Crystal, Case, Method, Remark, Result
single O vacancy in the near-interface region of an amorphous SiO2/(-201)-oriented β-Ga2O3 structure, "3.0 Å into the β-Ga2O3 layer from interface 2, site with 4 gallium neighbours", HISS, one site in one model; a metastable level in HSE06; includes a wider rearrangement of the stack; not converged with the cell's size; the same calculation in HSE06 missed its lab check, Fermi-level position of the +2/+1 charge-state crossover above the β-Ga2O3 VBM 4.63 eV
C on O's site near the interface of amorphous Al2O3 on β-Ga2O3(-201), distance into β-Ga2O3 from interface 1: 0.8 Å, TASK, one site in one model; one charge is only metastable; the same calculation in HSE06 missed its lab check, Fermi-level position of the -1/-2 charge-state crossover above the β-Ga2O3 VBM 4.61 eV